Compound & Symmetry & System & Method & Remark & Relaxed interlayer spacing d_1,2 (layers numbered from the top) [Å] & Relaxed interlayer spacing d_2,3 (layers numbered from the top) [Å] & Relaxed interlayer spacing d_3,4 (layers numbered from the top) [Å] \\
\hline
zirconium mononitride (ZrN) & Fm-3m & unsupported (110) film with a thickness of 1.13 nm, made, thickness of 7 atomic planes & r²SCAN & magnetic here, unlike the bulk, perhaps spuriously & 1.457 & 1.683 & 1.624 \\
Al3Hf & I4/mmm & free-standing 3.05 nm thick (112) film, D022 structure, 13 atomic layers & r²SCAN & - & 2.327 & 2.353 & 2.349 \\
Os-Al compound Os$_2$Al$_3$ & I4/mmm & unsupported (110) film with a thickness of 1.76 nm, made, thickness of 8 atomic planes & r²SCAN & - & 2.204 & 2.187 & 2.198 \\
niobium phosphide (NbP) & I4$_1$md & unsupported (100) film with a thickness of 0.67 nm, made, slab of 4 atomic layers, ordered F adlayer (2.6 atoms/nm²) on the top surface & r²SCAN & - & 1.548 & 1.745 & 1.549 \\